Crystal & System & Method & Remark & Effective coordination number (ECN) in cation layer 11, counting from the positively polarised face \\
\hline
slab model of the orthorhombic Pca21 ZrO2 (101) surface (free-standing, 12 cation layers) & bulk P ∥ c, clean slab, +/− faces set by P as cut & r2SCAN+rVV10 & not checked against measurements; the film left that phase as it relaxed, and what it became depends on the search & 6.6 \\